First-principles data

Formula & Space group & Case & Functional & Remark & γ_surf [J/m2] \\
\hline
Cs1 H5 K4 (100) & C2/m & t_film = 11.7 Å & r2SCAN+SOC & - & 0.3 \\
O2 W1 (110) & Fm-3m & t_film = 13.8 Å & vdW-DF3-opt2 & doubtful: it includes the strain energy of another functional's geometry & 1.1 \\
Ge1 I1 O6 Rb1 (11-20) & P312 & t_film = 7.6 Å & SevenNet-0 (machine-learned potential) & - & 0.7 \\
K5AuI4 & I4/mmm & (001) surface, 17.3 Å film & PBEsol & - & 0.1 \\
delafossite ScCuO2 (11-20) & R-3m & t_film = 4.8 Å & LDA & doubtful: it includes the strain energy of another functional's geometry & 1.5 \\
Hg1 S4 Zn3 (11-20) & P3m1 & t_film = 7.7 Å & r²SCAN & - & 0.4 \\
Ba3Sr4 & I4/mmm & (101) surface, 4.7 Å film & PBEsol & - & 0.4 \\
Cu1 La1 Ru1 Y1 (110) & F-43m & t_film = 12.2 Å & PBEsol & - & 1.0 \\
CuGaAl & P4/nmm & (100) surface, 22.4 Å film & optB88-vdW & doubtful: it includes the strain energy of another functional's geometry & 1.2 \\
Mg1 S4 Zn3 (010) & Cm & t_film = 9.6 Å & PET-OMAD-S (machine-learned potential) & - & 0.5 \\
In2 Ir1 Mg4 Pd1 (11-20) & P-6m2 & t_film = 6.9 Å & LDA & doubtful: it includes the strain energy of another functional's geometry & 1.3 \\
FeB-type ZrSi (110) & - & t_film = 5.0 Å & r²SCAN & - & 1.9 \\